First-principles data

cubic InP [F-43m, #216], Ga substituting for P, charge +3, spin 1/2, about Cs symmetry, nucleus: Ga with 1 P at 2.67 Å and 3 In at 2.78 to 3.02 Å, part of the defect and with the most spin / PBEsol on HSE06 geometries (remark: this charge is never the stable one; the isotropic part lacks core polarization) / gallium-69 contact hyperfine constant: -118 MHz / Ga-69 dipolar hyperfine constant A_dip (A∥ = A_iso + 2A_dip): 70.4 MHz
NbOI2-type monolayer NbOI2, biaxially strained by +1%, polar distortion removed, polar-phase cell retained / HSE06 on r2SCAN+rVV10 geometries (remark: not checked against measurements) / E − E_polar: 129.39 meV per 8-atom cell
amorphous In2O3 (a-In2O3), In atom (bonded to 6 O; 3.48 Å from the defect) at an O vacancy holding two H (charge 0; as two H on metals; the missing O was bonded to 4 In; nearest metals In at 2.1 Å, In at 2.2 Å, In at 2.4 Å, In at 2.9 Å and In at 3.9 Å) / LAK on r2SCAN geometries (remark: such values missed their lab check, which had only other elements; a learned potential made the glass) / QCC C_Q for In-115: 126 MHz
W(110) with 3.5 O per nm² on its terrace, etch step *WO + *O → WO2(g) (the W is an adatom, and takes O from the terrace), 1.13 nm² cell / RPBE//r2SCAN+rVV10 (remark: not checked against measurements) / E_a,rev (from the adsorbed products): 0.34 eV
HF-mediated Ga–N bond scission in the GaN model cluster GaCl2(H2O)-NHGa(OH)2(H2O) in water, 3 additional explicit H₂O, etchant at 1 mol L⁻¹, path starting with binding of the new group at the metal center / LC-ωPBE-D3(BJ)/SMD//B3LYP-D4 (remark: this method missed its lab check; includes the metal's uptake of water; the metal may hold too few waters; forms with a further bridge, which can be much lower, were left out) / reactant-complex free energy at 25 °C, referenced to the free reactants: -2.8 kJ mol⁻¹ / Gibbs energy of activation Δ‡G for TS1 measured from the isolated reactants (formation of the Ga-F bond, 25 °C): 24.9 kJ mol⁻¹ / relative Gibbs energy ΔG of the intermediate (bond uncleaved, incoming non-water group bound to the metal, 25 °C, separated reactants as zero): -13.5 kJ mol⁻¹ / Gibbs free energy of TS2 (Ga–N bond cleavage) relative to the separated reactants at 25 °C: 52.0 kJ mol⁻¹ / Gibbs free energy change from the separated reactants to the product complex at 25 °C: -33.9 kJ mol⁻¹
amorphous In-Zn oxide (In:Zn = 1:2), O atom (bonded to 2 In and 2 Zn; to 2 In and 3 Zn without the defect; 2.99 Å from the defect) at interstitial H (charge -1; as a hydroxyl; nearest metals Zn at 2.4 Å, Zn at 2.5 Å, In at 2.9 Å, Zn at 3.0 Å and In at 3.1 Å) / r2SCAN (remark: not checked against measurements; a learned potential made the glass; it may ionize in a larger cell; metals trap two of the electrons, and in HSE06 such forms are almost never as stable as charge +1; includes a lasting rearrangement of the glass; without the cell's charged background, about 0.2 eV higher per unit of positive charge; with the core hole its sign may differ) / initial-state chemical shift of the O 1s binding energy from its mean in the defect-free film: -0.47 eV / initial-state O 1s core-level binding energy shift relative to the same atom in the defect-free structure: -0.01 eV
reaction ScCp3* → ScCp2* + (Cp)* on Al/Sc-terminated Al3Sc(111) precovered with 6.9 H per nm², supercell area of 2.03 nm² / harmonic transition-state theory on optB88-vdW//rev-vdW-DF2 (remark: the same calculation in rev-vdW-DF2 missed its lab check on clean surfaces' barriers; the surface itself rearranges; the search may have missed a lower arrangement of the layer; only an estimate, as no saddle converged; may be too fast, as any rise to the separated fragments isn't counted) / log10(k_f/s⁻¹) at 200 °C: 10.4 / log10(k_f/s⁻¹) at 300 °C: 10.8 / log10(k_f/s⁻¹) at 400 °C: 11.0
zinc indium gallium oxide ZnInGaO4 [R3m, #160], Pt substituting for Ga, ordered model, q = 0, 1 unpaired electron(s), 1×10²⁰ cm⁻³ defects, direction-averaged / PBEsol (partly with r2SCAN force constants) + T-matrix and Boltzmann transport (remark: the same calculation in r2SCAN missed its lab check; leaves out scattering by the defect's spin or reorientation; the real, disordered material conducts heat much less well) / lattice thermal conductivity at room temperature with defect scattering from the mass difference only: 19.4 W/m-K / κ_L (300 K, defect IFC perturbation only): 16.9 W/m-K
CO on OH/H-terminated AlN(10-10), one OH per top Al and one H per top N, associative (non-dissociative) adsorption at 1.08 nm⁻² / r2SCAN+rVV10 (remark: the surface is metastable, as it has a lower form) / d_min(C_ads···H_surf), nonbonded: 2.62 Å / largest change in carbon-oxygen bond length on adsorption: 0.000 Å
surface reaction CH3CCH(ads) + O(ads) → CH2CCH(ads) + OH(ads) on Ir(100) / rev-vdW-DF2 (remark: this method missed its lab check) / transition-state energy relative to the separately adsorbed reactants: 1.09 eV
beta-Si3N4, Hf–O complex (Hf_Si–O_i), spin magnetic moments of 1 and 0 μB in charge states -1 and -2, respectively, metastable in charge state -2 / DD-r2SCAN (remark: one charge is never the lowest (negative U); such values missed their lab check) / PL band width W(0 K) for electron capture by the -1 state: 0.69 eV / emission linewidth at 0 K for hole capture by the -2 charge state: 0.53 eV
Rh(acac)(CO)2 adsorbed on Zn-precovered Rh(111) (15.9 Zn/nm²), 1.57 nm² cell, acac: acetylacetonate / optB88-vdW//rev-vdW-DF2 (remark: the same calculation in rev-vdW-DF2 missed its lab check on clean surfaces; it binds differently on the clean surface) / change in adsorbate binding energy from the clean surface (positive = weakened, negative = strengthened): 2.20 eV
V solute at the Σ19 (116)/[1-10] symmetrical tilt grain boundary of bcc Mo, 1 solute atom per 0.61 nm² / r2SCAN (remark: only its sign was checked against measurements) / Rice-Wang change in work of separation per solute atom, solute left in its as-cleaved position (negative if embrittling): 0.41 eV / Δ(2γ_int), solute left at its as-cleaved site: 0.11 J m-2
one S atom on free-standing monolayer h-BN with a four-atom hole (one N and its three neighbours) whose 6 rim atoms are replaced by O, at the transition state for passing through / r2SCAN+rVV10 (remark: a lower path may be missing) / largest harmonic wavenumber from the guest-only partial Hessian (sheet frozen): 238 cm^-1 / 2nd highest harmonic normal-mode frequency of the guest with all host atoms fixed: 233 cm^-1 / harmonic vibrational frequency of the guest, 3rd highest, sheet atoms fixed, negative = imaginary: -113 cm^-1
HfF4 surface with (-111) orientation, top Hf atom (originally bonded to 6 F) carrying 1 Cl (the surface has 1 F fewer), 1.78 nm² supercell / r2SCAN+rVV10 / Bader net atomic charge (NAC) of Hf: 2.81 e / outward displacement of the Hf atom: 0.00 Å / shortest bond length between the Hf atom and the surface: 2.06 Å / remaining surface coordination of the Hf atom, ligands excluded: 4
elementary step *Al(CH3)3 + *NiCl2 → *Al(CH3)3Cl + *NiCl on the Ni(111) surface / rev-vdW-DF2 (remark: this method puts whole depositions too far uphill; a bond is so stretched that an adsorbate may be little more than its pieces) / energy of reaction with all species adsorbed separately: 0.23 eV
MgZnO2:Mo (space group Pmc2₁) with Mo substituting 6.25% of Mg, [Mo_Mg] = 1.3×10²¹ cm⁻³, ordered alloy, periodic array of neutral dopants, at the undoped r2SCAN lattice, site symmetry 1, no spin-orbit coupling / TASK on r2SCAN geometries (remark: not checked against measurements; another form is close in energy, and other methods may prefer it; its carriers are neither clearly free nor bound) / calculated mean energy of the second-lowest majority-spin in-gap impurity band relative to the VBM: 2.78 eV / calculated onset of the second-lowest majority-spin impurity band in the band gap above the VBM: 2.78 eV / calculated upper edge of the second-lowest majority-channel impurity band within the gap, above the valence-band edge: 2.78 eV / electron occupancy of the next-to-lowest majority-spin impurity band in the gap: 100 % / on-site Mo contribution to the second-lowest majority-channel impurity band in the forbidden gap: 77 % / share of the second-lowest majority-spin intragap impurity band carried by the host atoms adjacent to the Mo dopant: 16 %
sphalerite ZnTe, Al–H complex (Al_Zn–H_i), energetically preferred configuration in each charge state / r2SCAN (remark: the pair may not be bound; not checked against measurements) / defect relaxation volume in charge state +2 at E_F = E_VBM: 27.7 Å^3 / relaxation volume in charge state +2 with the Fermi level at the conduction band minimum: 60.0 Å^3 / min. slope of formation energy vs. (001) biaxial tensile strain across orientational variants of the defect, q = +2, E_F = VBM: -86 meV/% / maximum dE_f/dε over defect orientations for biaxial tensile strain in the (001) plane, q = +2, E_F at the VBM: -75 meV/% / lowest slope of formation energy vs. tensile strain among defect orientations, uniaxial stress along [110], charge +2, Fermi level at the valence band maximum: -51 meV/% / max ∂E_form/∂ε for [110] uniaxial stress, tension positive, maximum taken over orientations, charge state q = +2, ε_F = VBM: -34 meV/%
rutile SnO2, Zn substituting for Sn, charge 0, spin 1, about C2v symmetry, nucleus: Sn with 6 O at 2.05 to 2.08 Å, 4.8 Å from the atom with the most spin, mean of 4 alike / r2SCAN on HSE06 geometries (remark: a lower, rearranged state exists) / ∫(ρ↑ − ρ↓) dV over the atom's Voronoi cell: 0.000 electrons
nickel silicide NiSi [Pnma, #62], randomly distributed Zr_Si substitutional defects, 6.2 defects per 100 lattice sites, i.e. 12% of the Si sublattice, static lattice, directionally averaged / r2SCAN + Kubo-Greenwood on PBEsol geometries (remark: many defects may have changed form on relaxing; a cell changed shape, which a film might not allow) / electrical resistivity in the T → 0 limit: 171 μΩ·cm / specific residual resistivity of the defects ρ_0/c: 27 μΩ cm per % of sites
*SiHF2 → *SiHF + *F on Mo5Si3(110) (Si-terminated) / harmonic transition-state theory on rev-vdW-DF2 (remark: this method missed its lab check on barriers) / log10(k_f/s⁻¹) at 200 °C: 1.6 / log10(k_f/s⁻¹) at 300 °C: 3.6 / log10(k_f/s⁻¹) at 400 °C: 5.0 / log10 of the site-normalized backward rate constant in s⁻¹ at unit coverages, 300 °C: 8.7
rearranged form of bare C54-TiSi2(001), after adsorbing 15.3 O per nm², 1.57 nm² supercell / r2SCAN+rVV10 (remark: a rebuilt layer, which a real surface needn't reach; from a provisional projection) / O–Ti ICOHP averaged over added O coordinated to 1 Si and 1 Ti: -5.34 eV / average O–Ti bond order (ICOBI) for added O coordinated to 1 Si and 1 Ti: 0.85 / avg. O–Si ICOHP, added O bonded to 1 Si and 1 Ti: -9.84 eV / average O–Si bond order (ICOBI) for added O coordinated to 1 Si and 1 Ti: 0.84
rutile TiO2 with 2 Y for Ti and 1 O vacancy in 8 formula units, lowest arrangement found, (110) film clamped to the lattice of MoO2, space group C2, the ideal rutile cell's axes a ≤ b / LDA (remark: not checked against measurements; the rutile cell is partly reconstructed; functionals give different space groups; for one orientation of the dopants; the film keeps a shear from its dopants' order) / unit cell parameter a: 5.103 Å / unit-cell edge length b: 5.103 Å / length of lattice vector c: 2.763 Å
reaction SiH3CH3* → CH3* + SiH3* on Co/Si-terminated CoSi(100) precovered with 4.3 PF3 per nm², supercell area of 1.17 nm² / harmonic transition-state theory on optB88-vdW//rev-vdW-DF2 (remark: the same calculation in rev-vdW-DF2 missed its lab check on clean surfaces' barriers) / log10(k_f/s⁻¹) at 200 °C: -3.5 / log10(k_f/s⁻¹) at 300 °C: -0.8 / log10(k_f/s⁻¹) at 400 °C: 1.1 / log10 of the site-normalized backward rate constant in s⁻¹ at unit coverages, 300 °C: 2.2 / log10 of the probability of reaction per impinging gas molecule at 300 °C, provided the layer does not block it: -7.7